Relaxed structures from a DFT study of Al on Si's site next to Be on Si's site in SiC (P63mc)

They can include metastable forms and reference structures, such as a clean host or a free molecule. Learned potentials proposed many of the starting structures, and made any amorphous part.

A periodic cell (AlBeC200Si198, net moment 1 μB), relaxed in r2SCAN:
400
Lattice="15.3893 0 0 -7.6947 13.3275 0 0 0 20.1545" pbc="T T T"
Si 9.233 0.002 -0.002
Si 12.311 0.002 -0.002
Si -1.54 2.667 -0.001
Si 7.695 2.667 -0.001
Si 10.772 2.667 -0.001
Si -3.079 5.332 -0.001
Si -0.001 5.332 -0.002
Si 6.156 5.332 -0.002
Si 9.233 5.332 -0.001
Si -4.617 7.998 0
Si -1.54 7.998 -0.001
Si 1.538 7.997 -0.002
Si 4.616 7.997 -0.002
Si 7.695 7.998 -0.001
Si -6.156 10.664 -0.002
Si -3.079 10.664 -0.002
Si 3.077 10.663 -0.002
C -0.001 0.002 1.887
C 3.077 0.003 1.884
C 6.156 0.002 1.887
C 9.234 0.002 1.887
C 12.31 0.002 1.887
C -1.54 2.668 1.888
C 1.537 2.668 1.885
C 4.618 2.668 1.885
C 7.695 2.668 1.888
C 10.772 2.668 1.889
C -3.079 5.333 1.889
C -0.002 5.333 1.888
C 3.077 5.333 1.886
C 6.156 5.333 1.888
C 9.233 5.333 1.889
C -4.617 7.999 1.889
C -1.54 7.998 1.888
C 1.538 7.998 1.888
C 4.616 7.998 1.888
C 7.695 7.998 1.888
C -6.156 10.665 1.887
C -3.079 10.665 1.887
C 0 10.664 1.887
C 3.077 10.663 1.888
C 6.155 10.664 1.887
Si -0.001 1.779 2.517
Si 3.077 1.78 2.514
Si 6.156 1.779 2.517
Si 9.233 1.779 2.518
Si 12.311 1.779 2.518
Si -1.54 4.444 2.518
Si 1.538 4.445 2.516
Si 4.616 4.445 2.516
Si 7.695 4.444 2.518
Si 10.772 4.444 2.519
Si -3.079 7.11 2.52
Si -0.001 7.111 2.518
Si 3.077 7.11 2.517
Si 6.156 7.111 2.518
Si 9.234 7.11 2.52
Si -4.617 9.777 2.52
Si -1.54 9.777 2.516
Si 1.538 9.775 2.517
Si 4.617 9.775 2.517
Si 7.695 9.777 2.516
Si -6.156 12.443 2.518
Si -3.079 12.443 2.518
Si 0 12.441 2.516
Si 3.077 12.441 2.518
Si 6.154 12.441 2.516
C -0.002 1.779 4.411
C 3.077 1.784 4.403
C 6.157 1.779 4.411
C 9.233 1.778 4.414
C 12.31 1.778 4.414
C -1.541 4.445 4.415
C 1.537 4.447 4.411
C 4.617 4.447 4.411
C 7.695 4.445 4.415
C 10.772 4.444 4.415
C -3.08 7.111 4.416
C -0.002 7.111 4.415
C 3.077 7.11 4.415
C 6.157 7.111 4.415
C 9.234 7.111 4.416
C -4.617 9.778 4.413
C -1.538 9.776 4.41
C 1.539 9.774 4.414
C 4.616 9.774 4.414
C 7.693 9.776 4.41
C -6.156 12.446 4.409
C -3.078 12.446 4.409
C 0.002 12.44 4.41
C 3.077 12.44 4.413
C 6.153 12.44 4.41
Si 6.156 -0.001 5.034
Si 9.233 0.001 5.037
Si 12.311 0.001 5.037
Si 15.388 -0.001 5.034
Si -1.54 2.666 5.037
Si 1.539 2.665 5.033
Si 4.615 2.665 5.033
Si 7.694 2.666 5.037
Si 10.772 2.667 5.038
Si -3.079 5.334 5.038
Si -0.003 5.333 5.036
Si 3.077 5.331 5.037
Si 6.157 5.333 5.036
Si 9.234 5.334 5.038
Si -4.617 8.004 5.04
Si -1.544 8.003 5.039
Si 1.537 7.998 5.039
Si 4.618 7.998 5.039
Si 7.699 8.003 5.039
Si -6.145 10.677 5.048
Si -3.089 10.677 5.048
Si -0.003 10.665 5.038
Si 3.077 10.665 5.037
Si 6.158 10.665 5.038
Si 3.077 0.001 5.054
C 3.077 0.023 6.913
C 6.167 0 6.915
C 9.236 0.001 6.926
C 12.308 0.001 6.926
C 15.377 0 6.915
C 1.538 2.673 6.916
C 4.617 2.673 6.916
C 7.697 2.667 6.927
C 10.772 2.667 6.927
C 13.847 2.667 6.927
C -3.08 5.332 6.928
C 0 5.334 6.925
C 3.077 5.332 6.926
C 6.155 5.334 6.925
C 9.234 5.332 6.928
C -4.617 7.998 6.929
C -1.538 7.998 6.928
C 1.538 7.997 6.928
C 4.616 7.997 6.928
C 7.693 7.998 6.928
C -3.027 10.641 6.906
C 9.182 10.641 6.906
C 0.005 10.662 6.926
C 3.077 10.661 6.926
C 6.149 10.662 6.926
Si 1.528 0.872 7.563
Si 4.626 0.872 7.563
Si 7.698 0.889 7.56
Si 10.772 0.891 7.559
Si 13.846 0.889 7.56
Si 3.077 3.547 7.558
Si -0.005 3.551 7.562
Si 6.16 3.551 7.562
Si 9.235 3.555 7.559
Si 12.309 3.555 7.559
Si -1.545 6.219 7.562
Si 1.538 6.219 7.56
Si 4.617 6.219 7.56
Si 7.7 6.219 7.562
Si 10.772 6.222 7.56
Si -3.094 8.903 7.569
Si -0.003 8.888 7.562
Si 3.077 8.886 7.561
Si 6.157 8.888 7.562
Si 9.249 8.903 7.569
Be -4.617 11.611 7.636
Si -1.551 11.561 7.565
Si 1.54 11.557 7.563
Si 4.615 11.557 7.563
Si 7.706 11.561 7.565
C 1.455 0.926 9.413
C 4.7 0.926 9.413
C -4.617 11.408 9.377
C 7.714 0.889 9.454
C 10.772 0.89 9.454
C 13.83 0.889 9.454
C -0.009 3.566 9.452
C 3.077 3.55 9.45
C 6.164 3.566 9.452
C 9.235 3.557 9.454
C 12.309 3.557 9.454
C -1.541 6.22 9.454
C 1.539 6.22 9.455
C 4.615 6.22 9.455
C 7.695 6.22 9.454
C 10.772 6.219 9.455
C -3.072 8.868 9.456
C 0.002 8.885 9.456
C 3.077 8.885 9.455
C 6.152 8.885 9.456
C 9.227 8.868 9.456
C -1.534 11.553 9.455
C 1.541 11.551 9.455
C 4.614 11.551 9.455
C 7.689 11.553 9.455
Al 3.077 0.002 10.035
Si -0.007 0.012 10.073
Si 6.162 0.012 10.073
Si 9.239 0.001 10.08
Si 12.305 0.001 10.08
Si 1.531 2.659 10.07
Si 4.623 2.659 10.07
Si 7.696 2.666 10.078
Si 10.772 2.666 10.079
Si 13.848 2.666 10.078
Si -3.078 5.332 10.081
Si 0.001 5.335 10.081
Si 3.077 5.326 10.077
Si 6.154 5.335 10.081
Si 9.233 5.332 10.081
Si -4.617 7.997 10.085
Si -1.531 7.997 10.085
Si 1.54 7.996 10.08
Si 4.614 7.996 10.08
Si 7.686 7.997 10.085
Si -6.151 10.666 10.074
Si -3.084 10.666 10.074
Si 0 10.664 10.08
Si 3.077 10.661 10.08
Si 6.155 10.664 10.08
C 9.235 -0.001 11.969
C 12.309 -0.001 11.969
C 1.539 2.66 11.963
C 4.616 2.66 11.963
C 7.695 2.665 11.967
C 10.772 2.665 11.967
C 13.849 2.665 11.967
C -3.078 5.331 11.968
C 0 5.329 11.968
C 3.077 5.327 11.966
C 6.154 5.329 11.968
C 9.233 5.331 11.968
C -4.617 7.995 11.97
C -1.536 7.994 11.97
C 1.539 7.995 11.968
C 4.615 7.995 11.968
C 7.691 7.994 11.97
C -3.073 10.657 11.97
C 0.001 10.661 11.968
C 3.077 10.661 11.968
C 6.153 10.661 11.968
C 9.228 10.657 11.97
C -4.617 13.309 12.027
C -1.538 13.326 11.966
C 7.693 13.326 11.966
Si 0.001 1.773 12.595
Si 3.077 1.759 12.594
Si 6.154 1.773 12.595
Si 9.233 1.776 12.597
Si 12.311 1.776 12.597
Si -1.539 4.44 12.598
Si 1.54 4.435 12.596
Si 4.615 4.435 12.596
Si 7.694 4.44 12.598
Si 10.772 4.442 12.598
Si -3.078 7.108 12.599
Si 0.002 7.106 12.601
Si 3.077 7.105 12.598
Si 6.153 7.106 12.601
Si 9.232 7.108 12.599
Si -4.617 9.777 12.597
Si -1.539 9.774 12.6
Si 1.539 9.773 12.599
Si 4.616 9.773 12.599
Si 7.694 9.774 12.6
Si -6.149 12.441 12.603
Si -3.085 12.441 12.603
Si -0.002 12.44 12.597
Si 3.077 12.438 12.6
Si 6.157 12.44 12.597
C -0.001 1.775 14.493
C 3.077 1.78 14.497
C 6.155 1.775 14.493
C 9.233 1.776 14.493
C 12.311 1.776 14.493
C -1.54 4.442 14.493
C 1.538 4.441 14.492
C 4.616 4.441 14.492
C 7.694 4.442 14.493
C 10.772 4.442 14.493
C -3.078 7.107 14.494
C 0 7.106 14.494
C 3.077 7.106 14.493
C 6.154 7.106 14.494
C 9.233 7.107 14.494
C -4.617 9.774 14.495
C -1.537 9.771 14.496
C 1.539 9.772 14.494
C 4.616 9.772 14.494
C 7.692 9.771 14.496
C -6.165 12.433 14.504
C -3.07 12.433 14.504
C 0.001 12.438 14.494
C 3.077 12.438 14.494
C 6.153 12.438 14.494
Si 9.233 -0.001 15.116
Si 12.311 -0.001 15.116
Si -1.539 2.664 15.115
Si 1.539 2.663 15.116
Si 4.615 2.663 15.116
Si 7.693 2.664 15.115
Si 10.772 2.665 15.116
Si -3.078 5.33 15.116
Si 0 5.329 15.116
Si 3.077 5.328 15.115
Si 6.155 5.329 15.116
Si 9.233 5.33 15.116
Si -4.617 7.998 15.116
Si -1.539 7.996 15.117
Si 1.539 7.995 15.117
Si 4.616 7.995 15.117
Si 7.693 7.996 15.117
Si -3.076 10.662 15.119
Si 0 10.661 15.116
Si 3.077 10.661 15.117
Si 6.155 10.661 15.116
Si 9.231 10.662 15.119
Si -4.617 13.324 15.111
Si -1.539 13.325 15.118
Si 7.693 13.325 15.118
C 3.077 0 17.004
C 6.157 0.001 17.008
C 9.233 0 17.005
C 12.311 0 17.005
C 15.387 0.001 17.008
C -1.54 2.666 17.005
C 1.537 2.666 17.005
C 4.617 2.666 17.005
C 7.695 2.666 17.005
C 10.772 2.666 17.005
C -3.078 5.331 17.005
C -0.001 5.331 17.005
C 3.077 5.33 17.004
C 6.155 5.331 17.005
C 9.233 5.331 17.005
C -4.617 7.996 17.006
C -1.539 7.996 17.006
C 1.539 7.996 17.006
C 4.616 7.996 17.006
C 7.694 7.996 17.006
C -3.078 10.66 17.008
C 0 10.662 17.006
C 3.077 10.662 17.006
C 6.155 10.662 17.006
C 9.233 10.66 17.008
Si 1.538 0.888 17.634
Si 4.616 0.888 17.634
Si 7.695 0.889 17.636
Si 10.772 0.889 17.635
Si 13.849 0.889 17.636
Si -0.001 3.554 17.635
Si 3.077 3.553 17.634
Si 6.156 3.554 17.635
Si 9.233 3.554 17.635
Si 12.311 3.554 17.635
Si -1.54 6.219 17.635
Si 1.538 6.219 17.634
Si 4.616 6.219 17.634
Si 7.694 6.219 17.635
Si 10.772 6.22 17.635
Si -3.079 8.885 17.636
Si -0.001 8.885 17.635
Si 3.077 8.885 17.635
Si 6.155 8.885 17.635
Si 9.233 8.885 17.636
Si -4.617 11.551 17.634
Si -1.539 11.551 17.635
Si 1.538 11.551 17.635
Si 4.616 11.551 17.635
Si 7.694 11.551 17.635
C 1.538 0.89 19.53
C 4.617 0.89 19.53
C 7.695 0.89 19.531
C 10.772 0.89 19.531
C 13.849 0.89 19.531
C -0.002 3.555 19.53
C 3.077 3.555 19.53
C 6.156 3.555 19.53
C 9.233 3.555 19.531
C 12.311 3.555 19.531
C -1.54 6.22 19.531
C 1.538 6.22 19.53
C 4.616 6.22 19.53
C 7.694 6.22 19.531
C 10.772 6.221 19.531
C -3.079 8.886 19.532
C -0.001 8.886 19.531
C 3.077 8.886 19.531
C 6.155 8.886 19.531
C 9.233 8.886 19.532
C -4.617 11.552 19.53
C -1.539 11.551 19.531
C 1.539 11.552 19.531
C 4.616 11.552 19.531
C 7.694 11.551 19.531
Si -0.001 0.002 20.152
Si 3.077 0.002 20.151
Si 6.155 0.002 20.152
Si 1.538 2.667 20.151
Si 4.617 2.667 20.151
Si 3.077 5.332 20.152
Si -0.001 10.663 20.152
Si 6.155 10.663 20.152

A periodic cell (AlBeC200Si198, charge -1, net moment 2 μB), relaxed in r2SCAN:
400
Lattice="15.3893 0 0 -7.6947 13.3275 0 0 0 20.1545" pbc="T T T"
Si 3.078 0.001 -0.001
Si 6.156 0.001 -0.001
Si 12.312 0.001 -0.001
Si -1.539 2.666 -0.001
Si 4.617 2.667 -0.001
Si 7.694 2.667 -0.001
Si 10.772 2.666 0
Si -3.079 5.331 0
Si 0.001 5.331 -0.001
Si 3.078 5.332 0
Si 6.156 5.332 0.001
Si 9.234 5.331 0.001
Si -4.618 7.997 -0.001
Si -1.538 7.997 -0.001
Si 1.539 7.997 0
Si 4.617 7.997 0.001
Si 7.695 7.997 0.001
Si -6.157 10.662 -0.001
Si -3.078 10.662 0
Si 0 10.662 -0.001
Si 3.078 10.662 -0.001
Si 6.156 10.662 0
C 3.078 0.001 1.886
C 6.155 0 1.887
C 9.232 -0.001 1.883
C 12.311 0.001 1.885
C -1.538 2.666 1.883
C 1.543 2.668 1.881
C 4.617 2.667 1.887
C 7.692 2.667 1.885
C 10.771 2.666 1.886
C -3.079 5.332 1.886
C 0.002 5.332 1.885
C 3.079 5.332 1.888
C 6.156 5.332 1.889
C 9.234 5.331 1.889
C -4.618 7.998 1.886
C -1.537 7.998 1.885
C 1.54 7.997 1.889
C 4.617 7.997 1.889
C 7.695 7.997 1.889
C -6.156 10.662 1.887
C -3.078 10.662 1.888
C 0 10.662 1.888
C 3.078 10.662 1.887
C 6.156 10.663 1.888
C -7.694 13.326 1.881
Si 0.004 1.776 2.511
Si 3.078 1.778 2.518
Si 6.156 1.778 2.519
Si 9.231 1.776 2.516
Si 12.311 1.779 2.522
Si -1.539 4.443 2.519
Si 1.539 4.443 2.519
Si 4.617 4.443 2.521
Si 7.696 4.442 2.521
Si 10.773 4.442 2.524
Si -3.078 7.11 2.516
Si 0 7.108 2.52
Si 3.079 7.109 2.521
Si 6.156 7.109 2.521
Si 9.234 7.108 2.521
Si -4.618 9.774 2.52
Si -1.539 9.774 2.519
Si 1.539 9.775 2.52
Si 4.618 9.775 2.521
Si 7.694 9.775 2.521
Si -6.157 12.44 2.518
Si -3.079 12.44 2.519
Si 0 12.439 2.519
Si 3.078 12.441 2.517
Si 6.156 12.441 2.521
C 0.014 1.774 4.389
C 3.081 1.777 4.412
C 6.154 1.777 4.413
C 9.225 1.772 4.4
C 12.312 1.78 4.408
C -1.537 4.446 4.404
C 1.541 4.443 4.413
C 4.618 4.443 4.415
C 7.695 4.442 4.415
C 10.774 4.441 4.415
C -3.077 7.116 4.402
C 0.001 7.109 4.415
C 3.079 7.109 4.416
C 6.156 7.109 4.416
C 9.234 7.108 4.416
C -4.619 9.776 4.414
C -1.539 9.775 4.414
C 1.54 9.774 4.416
C 4.618 9.775 4.416
C 7.694 9.775 4.416
C -6.156 12.44 4.408
C -3.079 12.44 4.414
C -0.002 12.438 4.413
C 3.075 12.439 4.408
C 6.156 12.442 4.411
Si 3.073 0.001 5.038
Si 6.154 0.001 5.038
Si 9.234 0.002 5.038
Si 12.321 0.012 5.047
Si -1.524 2.654 5.038
Si 1.539 2.663 5.037
Si 4.617 2.665 5.039
Si 7.695 2.663 5.039
Si 10.765 2.657 5.048
Si -3.074 5.334 5.044
Si -0.003 5.326 5.04
Si 3.078 5.331 5.04
Si 6.158 5.331 5.04
Si 9.239 5.328 5.042
Si -4.615 7.997 5.038
Si -1.54 7.996 5.04
Si 1.539 7.996 5.039
Si 4.618 7.999 5.04
Si 7.696 7.998 5.04
Si -6.159 10.668 5.04
Si -3.08 10.663 5.039
Si 0 10.663 5.04
Si 3.081 10.667 5.04
Si 6.156 10.67 5.041
Si -0.007 0.012 5.051
C 3.077 0.001 6.927
C -1.444 2.624 6.867
C 10.696 2.622 6.898
C 1.563 2.667 6.924
C 4.618 2.667 6.928
C 7.678 2.666 6.928
C 0.003 5.331 6.927
C 3.082 5.333 6.929
C 6.157 5.332 6.929
C 9.235 5.328 6.929
C -3.066 5.396 6.898
C -4.621 8.005 6.927
C -1.531 8.007 6.928
C 1.54 7.997 6.928
C 4.619 7.997 6.929
C 7.694 7.997 6.929
C -6.16 10.668 6.928
C -3.08 10.664 6.928
C -0.001 10.661 6.929
C 3.076 10.66 6.929
C 6.155 10.662 6.929
C -7.675 13.326 6.907
C -1.543 13.326 6.927
C 1.524 13.312 6.926
C 4.548 13.295 6.901
Si 1.517 0.896 7.561
Si 4.613 0.893 7.56
Si 7.691 0.893 7.56
Si 10.771 0.903 7.563
Si 0.007 3.527 7.557
Si 9.233 3.54 7.553
Al 12.313 3.506 7.58
Si 3.084 3.555 7.56
Si 6.153 3.554 7.559
Si -1.545 6.218 7.554
Si 1.541 6.215 7.561
Si 4.62 6.221 7.559
Si 7.7 6.218 7.559
Si 10.784 6.212 7.556
Si -3.077 8.885 7.558
Si 0.001 8.887 7.56
Si 3.083 8.883 7.562
Si 6.158 8.889 7.56
Si 9.229 8.889 7.561
Si 1.539 11.549 7.561
Si -4.622 11.554 7.558
Si -1.54 11.55 7.559
Si 4.631 11.564 7.569
Si 7.677 11.579 7.564
Be 13.883 0.931 7.672
C 1.536 0.89 9.455
C 4.615 0.889 9.455
C 7.692 0.888 9.456
C 10.768 0.891 9.459
C 13.846 0.888 9.465
C 0 3.55 9.455
C 12.311 3.549 9.547
C 3.078 3.554 9.456
C 6.155 3.554 9.456
C 9.234 3.551 9.456
C -1.54 6.218 9.455
C 1.539 6.218 9.455
C 4.617 6.22 9.455
C 7.696 6.22 9.455
C 10.776 6.217 9.455
C -3.078 8.885 9.454
C 0 8.885 9.456
C 3.078 8.885 9.456
C 6.156 8.886 9.456
C 9.233 8.886 9.455
C -4.618 11.551 9.454
C -1.54 11.55 9.455
C 1.538 11.55 9.457
C 4.617 11.55 9.459
C 7.692 11.553 9.456
Si 3.07 0.002 10.075
Si 6.155 0 10.077
Si 9.238 0.003 10.078
Si 12.33 0.018 10.066
Si 15.36 0.016 10.066
Si 13.838 2.644 10.08
Si 1.532 2.664 10.077
Si 4.616 2.666 10.078
Si 7.699 2.667 10.077
Si 10.784 2.669 10.091
Si -0.006 5.323 10.073
Si 3.077 5.33 10.077
Si 6.157 5.331 10.076
Si 9.238 5.327 10.073
Si 12.314 5.313 10.087
Si -1.54 7.991 10.076
Si 1.538 7.995 10.077
Si 4.618 7.997 10.077
Si 7.695 7.996 10.077
Si 10.773 7.992 10.075
Si -3.08 10.661 10.076
Si 0 10.662 10.077
Si 3.08 10.666 10.078
Si 6.155 10.667 10.078
Si 9.229 10.666 10.075
C 3.077 0 11.967
C 6.154 -0.001 11.967
C 9.23 -0.001 11.97
C -1.531 2.664 11.986
C 1.539 2.665 11.969
C 4.616 2.665 11.968
C 7.693 2.664 11.969
C 10.763 2.66 11.986
C -3.078 5.34 11.983
C -0.001 5.33 11.967
C 3.078 5.331 11.968
C 6.156 5.331 11.967
C 9.234 5.33 11.967
C -4.617 7.997 11.968
C -1.54 7.997 11.968
C 1.538 7.996 11.967
C 4.617 7.997 11.968
C 7.695 7.996 11.967
C -6.156 10.662 11.967
C -3.079 10.662 11.967
C -0.001 10.662 11.968
C 3.076 10.662 11.968
C 6.155 10.662 11.969
C -7.691 13.325 11.971
C 4.611 13.325 11.971
Si -0.002 1.774 12.601
Si 3.076 1.777 12.596
Si 6.155 1.777 12.596
Si 9.232 1.775 12.603
Si 12.313 1.776 12.599
Si -1.541 4.439 12.6
Si 1.536 4.441 12.595
Si 4.616 4.442 12.596
Si 7.696 4.442 12.596
Si 10.774 4.44 12.6
Si -3.078 7.108 12.602
Si -0.002 7.106 12.595
Si 3.077 7.108 12.596
Si 6.156 7.108 12.596
Si 9.234 7.107 12.595
Si -4.619 9.773 12.595
Si -1.54 9.773 12.596
Si 1.539 9.773 12.596
Si 4.617 9.775 12.596
Si 7.694 9.775 12.595
Si -6.159 12.44 12.596
Si -3.08 12.439 12.595
Si 0 12.439 12.596
Si 3.079 12.441 12.597
Si 6.154 12.444 12.594
C 0.003 1.775 14.5
C 3.078 1.777 14.493
C 6.155 1.777 14.493
C 9.23 1.775 14.5
C 12.311 1.776 14.499
C -1.539 4.444 14.499
C 1.539 4.442 14.494
C 4.617 4.443 14.493
C 7.694 4.442 14.494
C 10.772 4.443 14.498
C -3.078 7.111 14.498
C -0.001 7.108 14.493
C 3.078 7.108 14.493
C 6.155 7.108 14.493
C 9.234 7.108 14.493
C -4.617 9.774 14.493
C -1.539 9.774 14.493
C 1.538 9.773 14.493
C 4.616 9.774 14.493
C 7.694 9.774 14.493
C -6.155 12.438 14.494
C -3.078 12.439 14.492
C -0.002 12.438 14.494
C 3.075 12.438 14.496
C 6.155 12.439 14.495
Si 0 -0.001 15.116
Si 3.077 -0.001 15.115
Si 6.155 0 15.115
Si 9.232 -0.001 15.117
Si 12.311 0 15.115
Si -1.538 2.665 15.116
Si 1.539 2.665 15.116
Si 4.616 2.665 15.114
Si 7.694 2.665 15.117
Si 10.772 2.665 15.116
Si -3.078 5.332 15.117
Si -0.001 5.331 15.116
Si 3.077 5.331 15.114
Si 6.156 5.331 15.115
Si 9.234 5.331 15.116
Si -4.617 7.997 15.116
Si -1.539 7.997 15.116
Si 1.538 7.996 15.114
Si 4.616 7.997 15.115
Si 7.695 7.997 15.114
Si -6.156 10.662 15.115
Si -3.079 10.662 15.114
Si -0.001 10.662 15.115
Si 3.077 10.663 15.115
Si 6.155 10.663 15.114
C 0 -0.001 17.006
C 3.078 0 17.005
C 6.155 0 17.005
C 9.233 -0.001 17.007
C 12.311 -0.001 17.006
C -1.539 2.666 17.006
C 1.54 2.666 17.006
C 4.617 2.666 17.004
C 7.693 2.666 17.006
C 10.772 2.666 17.007
C -3.078 5.332 17.007
C 0.001 5.332 17.006
C 3.078 5.332 17.004
C 6.155 5.332 17.005
C 9.233 5.332 17.006
C -4.618 7.997 17.006
C -1.538 7.997 17.006
C 1.539 7.997 17.005
C 4.617 7.997 17.005
C 7.694 7.997 17.005
C -6.156 10.662 17.005
C -3.078 10.662 17.005
C 0 10.662 17.005
C 3.078 10.661 17.005
C 6.155 10.662 17.005
Si 1.539 0.889 17.634
Si 4.616 0.889 17.635
Si 7.694 0.889 17.635
Si 10.772 0.889 17.636
Si 13.85 0.889 17.635
Si 0 3.554 17.635
Si 3.078 3.555 17.635
Si 6.155 3.555 17.635
Si 9.233 3.554 17.636
Si 12.311 3.554 17.635
Si -1.539 6.219 17.636
Si 1.539 6.22 17.635
Si 4.617 6.22 17.635
Si 7.694 6.22 17.636
Si 10.772 6.22 17.636
Si -3.078 8.885 17.635
Si 0 8.885 17.635
Si 3.078 8.885 17.635
Si 6.156 8.885 17.635
Si 9.233 8.885 17.635
Si -4.617 11.551 17.635
Si -1.539 11.551 17.635
Si 1.539 11.55 17.635
Si 4.617 11.551 17.635
Si 7.694 11.55 17.635
C 1.539 0.889 19.529
C 4.617 0.889 19.53
C 7.694 0.889 19.53
C 10.772 0.889 19.53
C 13.85 0.889 19.529
C 0.001 3.555 19.529
C 3.079 3.556 19.529
C 6.155 3.555 19.53
C 9.233 3.555 19.53
C 12.311 3.554 19.53
C -1.539 6.22 19.53
C 1.54 6.22 19.53
C 4.617 6.22 19.531
C 7.694 6.22 19.531
C 10.772 6.22 19.53
C -3.078 8.885 19.53
C 0.001 8.885 19.53
C 3.078 8.885 19.531
C 6.156 8.885 19.531
C 9.233 8.885 19.53
C 1.539 11.55 19.53
C 7.694 11.55 19.529
C -4.617 11.551 19.53
C -1.539 11.551 19.53
C 4.617 11.55 19.53
Si -0.001 -0.001 20.151
Si 9.234 0 20.152
Si 1.54 2.667 20.151
